Computed values

KNaLaNbO5 (space group P4/nmm), (100) surface, 11.5 Å film by HSE06 -> computed band gap 4.08 eV
hexagonal TiCu2 (space group P63/mmc), (10-10) face, 4.2 Å film by HSE12 -> computed band gap 0.00 eV